{"compound": "RuPtPdNi", "space_group": "#47", "method": "vdW-DF-cx", "density of states within about 0.2 eV of the Fermi level [states/eV per atom]": 1.534, "mean Fermi velocity [10⁵ m/s]": 2.990}
{"compound": "L12 Ni3Ge", "system": "on the lattice of Ni3Mn", "method": "PBE+D2", "remark": "doubtful", "density of states within about 0.2 eV of the Fermi level [states/eV per atom]": 0.464}
{"compound": "W2CrAlN2", "space_group": "P4mm", "system": "-1.5% biaxial strain in the (001) plane", "method": "DFT-PBEsol", "density of states within about 0.2 eV of the Fermi level [states/eV per atom]": 0.555, "energy relative to the unstrained cell [meV/atom]": 6.153, "mean in-plane stress, positive in tension [GPa]": -5.646}
{"compound": "ordered Zr0.5Ti0.5Si", "space_group": "#11", "method": "WC", "density of states within about 0.2 eV of the Fermi level [states/eV per atom]": 0.291}
{"compound": "TaTi2Co6", "space_group": "C222", "method": "revTPSS", "density of states within about 0.2 eV of the Fermi level [states/eV per atom]": 1.151, "spin polarisation near the Fermi level [%]": -60.01, "largest spin moment on one atom [μB]": 0.915}
{"compound": "NbWMoSi6", "space_group": "#44", "system": "at 8 GPa", "method": "DFT-PBEsol", "density of states within about 0.2 eV of the Fermi level [states/eV per atom]": 0.243}
{"compound": "Zn4P2S", "space_group": "#123", "method": "DFT (LDA)", "remark": "doubtful", "density of states within about 0.2 eV of the Fermi level [states/eV per atom]": 0.263}
{"compound": "Ba2TiTaO6", "space_group": "#123", "system": "-2.4% biaxial strain in the (100) plane", "method": "DFT-PBEsol", "density of states within about 0.2 eV of the Fermi level [states/eV per atom]": 0.199, "energy relative to the unstrained cell [meV/atom]": 20.14, "mean in-plane stress, positive in tension [GPa]": -10.52}
{"compound": "CuGaO2", "space_group": "#36", "system": "+1.5% biaxial strain in the (001) plane, other dimensions held", "method": "rev-vdW-DF2", "remark": "doubtful", "density of states within about 0.2 eV of the Fermi level [states/eV per atom]": 0.141}
{"compound": "bcc Sc", "method": "DFT-PBEsol", "density of states within about 0.2 eV of the Fermi level [states/eV per atom]": 2.524, "mean Fermi velocity [10⁵ m/s]": 2.335, "energy relative to the hcp structure [meV/atom]": 111.2}
{"compound": "WNbS3Se", "space_group": "#156", "method": "PBE+D3(BJ)", "density of states within about 0.2 eV of the Fermi level [states/eV per atom]": 0.451}
{"compound": "Ga2Al2N3As", "space_group": "#156", "system": "+2% uniaxial strain along [11-20]", "method": "PBE+D4", "density of states within about 0.2 eV of the Fermi level [states/eV per atom]": 0.150, "energy relative to the unstrained cell [meV/atom]": 2.359, "uniaxial stress, positive in tension [GPa]": 3.341}